DFT results

crystal	space group	method	remark	result
tetragonal Rh3Ir	I4/mmm, no. 139	r2SCAN	-	formation energy from the elements -0.02 eV atom⁻¹
Fm-3m TiN(100) on R-3m Ba3V2O8(0001)	-	r2SCAN+rVV10	-	shortest film–substrate distance 2.17 Å; interface dipole 2.30 eV
Ti2AlC(0001) deposited on cubic CuI(110)	-	r2SCAN+rVV10	this method failed a lab check: work of separation	work of separation (WoS) 2.11 J m-2
ZnTe(001) covered by PdCoO2	-	r2SCAN	-	specific interface energy γ_i -1.46 J m-2
MgAg(110) deposited on Sn(100)	-	r2SCAN+rVV10	-	work of separation (WoS) 1.36 J m-2; shortest film–substrate distance 2.79 Å; ΔΦ (MgAg relative to Sn) 0.00881 eV
PtCoO2(01-12) deposited on Pt(110), coincidence cell 3	-	r2SCAN+rVV10	-	work of separation (WoS) 2.60 J m-2; shortest film–substrate distance 2.06 Å; ΔΦ (PtCoO2 relative to Pt) -0.169 eV
ZrTe5(010) deposited on GaAs(111)B	-	r2SCAN+rVV10	-	shortest film–substrate distance 2.66 Å; interface dipole -0.156 eV
YScO3(100)/Ge(110) heterointerface, coincidence cell 2	-	r2SCAN+rVV10 with HSE06 band edges	-	valence-band edge of YScO3 above that of Ge -3.75 eV; conduction-band edge of YScO3 above that of Ge 1.88 eV
monoclinic sodium selenite	P21/c, no. 14	r2SCAN+rVV10	-	W_ad on Ag(001) (r²SCAN+rVV10) 0.47 J m-2
ThOTe(001) deposited on GaAs(100)	-	r2SCAN+rVV10	-	work of separation (WoS) 0.503 J m-2; shortest film–substrate distance 2.94 Å; interface dipole -0.202 eV
2D heterostructure LaOBr/GeI2	-	r2SCAN+rVV10	-	interface binding energy 9.80 meV Å⁻²; interfacial distance 3.64 Å; interface dipole -0.0209 eV
2D heterostructure CdPSe3/GeSe	-	r2SCAN+rVV10	-	interface binding energy 16.8 meV Å⁻²; interfacial distance 3.38 Å; interface dipole -0.0502 eV
PtIn2(111) deposited on α-W(100), coincidence cell 4	-	r2SCAN+rVV10	-	work of separation (WoS) 2.93 J m-2; shortest film–substrate distance 2.67 Å; ΔΦ (PtIn2 relative to W) -0.259 eV
KxAg1−xNbO3 (x = 0.5)/KSbO3 heterojunction on a (001) SrTiO3 substrate	-	a dielectric-dependent hybrid with spin–orbit coupling	this method failed a lab check: barrier for electrons	conduction-band edge of KSbO3 above that of K0.5Ag0.5NbO3 -2.04 eV
As2Te3(001)/cubic ZnS(100) heterointerface	-	r2SCAN+rVV10 with HSE06 band edges	-	valence-band edge of As2Te3 above that of ZnS 0.711 eV; conduction-band edge of As2Te3 above that of ZnS -2.03 eV
F-43m GaSb(110) on Fm-3m HfO2(110), fit 2	-	r2SCAN+rVV10	-	work of separation (WoS) 0.701 J m-2; shortest film–substrate distance 1.82 Å; interface dipole 1.15 eV